formula  symmetry  functional  density of states at the Fermi energy [per eV per atom]
Ta4Nb2C3P3  #15  DFT (r2SCAN)  0.30